Calculated properties

With PET-OMAD-S (machine-learned potential), we obtain for low-temperature Li3AsO4 (under biaxial strain of +1% in the (001) plane) a volume of 10.7 Å³ per atom.